Crystal, Symmetry, Case, Theory, Remark, Result
AuC2N3, Cmcm, +2.4% biaxial strain in the (001) plane, DD-RSH-CAM, "doubtful: the step to a band edge, which was taken from another method's bands, may not hold here", computed VBM–CBM gap 5.0 eV
Bi2 K2 Sn1 Zn1, "P3m1, trigonal", -, r²SCAN, -, enthalpy of formation -0.3 eV atom⁻¹
As4 Cd1 In2 Si1, "I-42m, tetragonal", -, r2SCAN+rVV10, -, atomic volume 26 Å^3/atom
BaCu2HfS4, I222, +1.2% uniaxial strain along [100], AM05, -, E(ε) − E(0) 0.670 meV per atom; uniaxial normal stress (compression negative) 0.779 GPa
H1 Lu1 O1 Se1, "P21/m, monoclinic", -, r²SCAN, -, unit cell dimension a 5.596 angstrom; cell parameter along the b axis 3.925 angstrom; lattice parameter c 6.327 angstrom; mass density 7.097 g cm⁻³; mean NN distance 1.745 angstrom; β (conventional cell) 114.2 degrees
Pd1 Si1 Ta1, "Pnma, orthorhombic", -, LDA, -, computed VBM–CBM gap 0.0 eV
ordered InAs0.25P0.25Sb0.5, "Cm, monoclinic", sheared by +1.2% between the [010] and [100] axes, r2SCAN0, -, computed minimum direct energy gap 1.228 eV; E(ε) − E(0) 0.318 meV per atom; τ 0.281 GPa
BeHg4Te5, I-4, -, r²SCAN, -, atomic volume 32 Å^3/atom
Pd1 Rh1, "P3m1, trigonal", -, r²SCAN, -, unit cell dimension a 2.724 angstrom; lattice parameter c 8.922 angstrom; mass density 12.12 g cm⁻³; mean NN distance 2.678 angstrom
Cl1 O6 Rb2 Sc1, "Fm-3m, cubic", -, HSE, -, computed VBM–CBM gap 2.2 eV
Al3 Hf2 Ir3 Mg3 Zr1, "Imm2, orthorhombic", -, r2SCAN+D3(BJ)-ATM, doubtful, electron band mass 1.27 m₀
Hf2 Se4 Te2 V1, "P3m1, trigonal", in the unit cell of Hf2SnSe4Te2, PBEsol+DMFT, -, largest long-lived d-shell local moment in the paramagnetic state 1.556 μB; largest instantaneous d-shell magnetic moment 2.257 μB; mass enhancement m*/m 2.652
MoW3, Immm, -, HSE, -, computed VBM–CBM gap 0.0 eV
Ba3CoO6, C2/m, on the lattice of Ba3IrO6, r²SCAN, -, N(E) within ~0.2 eV of E_F 0.403 states/eV per atom; spin polarization near E_F -99.54 %
Al3 B1 Ga1 Sb5, "R3m, rhombohedral", -, r²SCAN, without LO-TO splitting, highest phonon wavenumber at q = 0 (without LO–TO splitting) 554 1/cm
Ag1 Al2 Zr1, "P4/mmm, tetragonal", -, HSE, -, computed VBM–CBM gap 0.0 eV
Ag3 Cs3 Sb2, "R-3m, rhombohedral", -, LDA, doubtful: it includes the strain energy of another functional's geometry, enthalpy of formation -0.3 eV atom⁻¹
As1 Bi1 Hf1, "P4/nmm, tetragonal", -, PET-MAD-S 1.6 (machine-learned potential), -, atomic volume 24 Å^3/atom
Mg2 Pb1 Se4 Zn1, "Pm, monoclinic", in the unit cell of PbCd2ZnSe4, B1WC, -, computed VBM–CBM gap 1.6 eV
Ti8PbGe3, Imm2, at 5 GPa, r²SCAN, -, largest Ge–ligand distance in the first coordination shell 2.957 angstrom; relative change in volume ΔV/V_0 -3.446 %
nickel(II) perrhenate, "P-3m1, trigonal", "+3% equibiaxial strain in (0001), other strain components zero", r2SCAN+rVV10, -, largest local spin magnetic moment μ_spin 1.730 μB; E(ε) − E(0) 11.24 meV per atom; direction-averaged in-plane stress σ_ip (positive for tension) 3.721 GPa
La1 Mg2 Zn2, "I4/mmm, tetragonal", "(110) biaxial strain, ε = -3%", vdW-DF2, -, N(E) within ~0.2 eV of E_F 0.911 states/eV per atom; direction-averaged in-plane stress σ_ip (positive for tension) -2.850 GPa
B1 Co2 La1 Sn2, "P4/mmm, tetragonal", in the unit cell of LaCo2Ga2B, optB88-vdW, -, N(E) within ~0.2 eV of E_F 0.798 states/eV per atom; spin polarization near E_F -49.12 %; largest local spin magnetic moment μ_spin 0.416 μB
Ca2HfTiSb4, P2/m, -, r²SCAN, -, lowest Γ-point phonon frequency excluding acoustic modes (imaginary reported as negative) 61.49 1/cm